Q: What does DFT-PBE give for HgZnSeTe (space group R3m)?
A: The B0 is 42 GPa.

Q: What does DFT-PBE give for Ge substituting for Si (next to 4 Si, 3 Ta and 1 Ti) in TiTaSi4 (space group P-1) (1 in 24)?
A: The substitution energy E_sub is 0.5 eV.

Measurements on ZrO2 (tetragonal, P42/nmc) find a mean surface energy of 0.9 J/m² (nanostructure, surface enthalpy, nanocrystalline samples, area from XRD crystallite size, oxide melt solution calorimetry).
Task: estimate the rigid-ion Morse (force field) result for t-zirconium(IV) oxide(101) (5.9 Å slab) (remark: doubtful).
Answer: γ_surf 1.6 J m⁻²

Q: What does DFT-PBEsol give for Ge at the Ga position in Ga2IrLi (space group Fm-3m) (1 in every 16 substituted)?
A: The near-Fermi-level density of states (DOS, window half-width ≈ 0.4 eV) is 0.384 states/eV per atom.

Task: estimate the DFT (r2SCAN) result for ordered MgSi0.5Ge0.5P2 (space group I-4).
Answer: B0 76 GPa

When SnS2 (P-3m1) is measured, the electron affinity is 4.16 eV (single crystal, 300 K, slight surface contamination, possible band bending, XPS and IPES).
Task: estimate the hybrid DFT (HSE06) result for a free-standing 2D crystal of 2H-stannic sulfide (4-layer).
Answer: electron affinity χ 5.0 eV

Q: What does r²SCAN+D3(BJ) give for SrRbCO3F(11-20) (space group P-6m2) (10.5 Å slab)?
A: The ionization energy is 5.6 eV.

Task: estimate the PBE+D3(BJ) result for NbBiTe4 (space group Pmn21).
Answer: computed band gap 0.0 eV

Q: What does DFT (LDA) give for a free-standing 2D crystal of ordered In0.5Ga0.5Se0.5Te0.5 (remark: doubtful)?
A: The ionization energy is 5.3 eV.

Q: What does optB88-vdW give for a neutral Ti monovacancy in Mo2TiSi6 (space group C222) (36-atom supercell)?
A: The near-Fermi-level density of states (DOS, window half-width ≈ 0.4 eV) is 0.298 states/eV per atom.

Task: estimate the PET-OMat-S (machine-learned potential) result for TiHfN(100) (space group Cmmm) (13.9 Å slab).
Answer: γ_surf 1.9 J m⁻²

Q: What does PBE+D3(BJ) give for a sheet of 1T-TaS2 (space group P-3m1) (5 layers)?
A: The near-Fermi-level density of states (DOS, window half-width ≈ 0.2 eV) is 0.473 states/eV per atom.

Task: estimate the MACE-MPA-0 (machine-learned potential) result for Ir2Se3 (space group Pbcn).
Answer: heat of formation -0.2 eV per atom

Q: What does DFT-PBE give for SnHfO4 (space group P21/c) (remark: doubtful: it includes the strain energy of another functional's geometry)?
A: The heat of formation is -2.5 eV per atom.

Task: estimate the DFT-PBEsol result for cesium chlorostannate (space group I4/mmm).
Answer: effective mass of electrons 0.54 m0

Task: estimate the DFT-PBEsol result for C at the B position (7-fold site) in orthorhombic iron tetraboride (C doping level: 12.5%).
Answer: near-Fermi-level density of states (DOS, window half-width ≈ 0.4 eV) 0.475 states/eV per atom

Task: estimate the PBE0@PBE result for ordered Cd0.5Zn0.5S (space group P3m1).
Answer: computed band gap 3.2 eV

Task: estimate the PBE+D3(BJ) result for As2S3 (space group C2/m).
Answer: average distance from S to its 3 nearest neighbors 2.499 Å

Q: What does optB86b-vdW give for P at the C position (next to 6 Zr) in Nb2Zr4C3N3 (space group P-3m1) (P doping level: 16.7%)?
A: The near-Fermi-level density of states (DOS, window half-width ≈ 0.4 eV) is 0.321 states/eV per atom.

When SiO2 (quartz, P3121) is measured, the mean surface energy is 0.78 J/m² (powder).
Task: estimate the DFT-PBE result for alpha-quartz silicon(IV) oxide(0001) (space group P3221) (9.1 Å slab) (remark: doubtful: it includes the strain energy of another functional's geometry).
Answer: γ_surf 2.2 J m⁻²

Q: What does DFT-PBE give for SnPb4MgSe6 (space group P2/m)?
A: The heat of formation is -0.6 eV per atom.

Q: What does DFT-PBEsol give for the (010) surface of CoNiGeSi (space group Pmc21) (5.8 Å film)?
A: The γ_surf is 2.3 J m⁻².

Task: estimate the DFT (r2SCAN) result for a free-standing 2D crystal of Hf2ZrS6.
Answer: ionization energy 6.7 eV

Q: What does PET-MAD-S 1.6 (machine-learned potential) give for ordered PbSe0.375S0.125Te0.5 (space group I4/mmm)?
A: The B0 is 39 GPa.